First-principles data

| compound | symmetry | method | bulk modulus [GPa] |
|---|---|---|---|
| Cs4Sn2Te7 | C2 | r2SCAN+rVV10 | 10 |
| TaOsB | Pnma | r2SCAN | 314 |
| LiAgCdAl<sub>2</sub>S<sub>5</sub> | C222 | r2SCAN+rVV10 | 59 |
| V<sub>9</sub>W<sub>3</sub>Au<sub>6</sub>C<sub>8</sub> | P31m | r2SCAN | 217 |
| Hf<sub>4</sub>Ru<sub>5</sub>Si | R-3m | r2SCAN | 219 |
| LiGaGeSe<sub>4</sub> | I-4 | r2SCAN+rVV10 | 31 |
| CaCu<sub>4</sub>O<sub>5</sub> | Pmmn | r2SCAN+U+rVV10 | 90 |
| Li<sub>3</sub>Ta<sub>8</sub>Co<sub>8</sub>Ga<sub>3</sub>Sn<sub>5</sub> | R3m | r2SCAN | 175 |
| NaHf<sub>2</sub>Ta<sub>2</sub>Al<sub>13</sub>Si | P4/nmm | r2SCAN | 99 |
| Sc<sub>3</sub>Ti<sub>3</sub>C<sub>4</sub> | P-3m1 | r2SCAN | 134 |
| U<sub>2</sub>ZrN<sub>3</sub> | P-3m1 | r2SCAN | 217 |
| Mo3Co2Si3 | Pm | r2SCAN | 265 |
| KTl3Bi2O2(BO3)2 | P1 | r2SCAN | 20 |
| Y<sub>3</sub>ThGe<sub>3</sub> | R3c | r2SCAN | 72 |
| Pt<sub>2</sub>Sc<sub>2</sub>O<sub>7</sub> | Fd-3m | r2SCAN | 226 |
| MgIrGe | Pnma | r2SCAN | 144 |
| Na<sub>4</sub>LiCu<sub>5</sub>O<sub>6</sub>F<sub>2</sub> | P2<sub>1</sub>/m | r2SCAN | 49 |
| CaTh<sub>2</sub>N<sub>3</sub>F | R-3m | r2SCAN+rVV10 | 135 |
| MgCo3Al8O16 | P-4m2 | r2SCAN+U | 209 |
| HgTiO<sub>3</sub> (mercury titanate) | R3c | r2SCAN | 154 |
| Rb<sub>2</sub>LiLaH<sub>6</sub> | Fm-3m | r2SCAN | 17 |
| Cr2MnC2 | Pnma | r2SCAN | 223 |
| Pb2LuTaO6 | P21/c | r2SCAN+rVV10 | 127 |
| KCa<sub>4</sub>Hg<sub>2</sub>TlC<sub>16</sub> | C2/m | r2SCAN+rVV10 | 83 |
| CsRuIrGeAs | Imm2 | r2SCAN | 43 |
| Sn5Se4 | P21/c | r2SCAN+rVV10 | 28 |
| Nb<sub>4</sub>XeF<sub>22</sub> | P1 | r2SCAN+rVV10 | 13 |
| Hf<sub>3</sub>Sn<sub>2</sub>O<sub>8</sub> | P2<sub>1</sub>/c | r2SCAN | 73 |
| HfCu2Si2 | I4/mmm | r2SCAN | 160 |
| Rb2Mg7Mo12O32 | R-3m | r2SCAN | 135 |
| Hf<sub>6</sub>IrGa<sub>2</sub> | Cmcm | r2SCAN | 126 |
| Li4Lu5Zr10N20 | C2/m | PBEsol | 133 |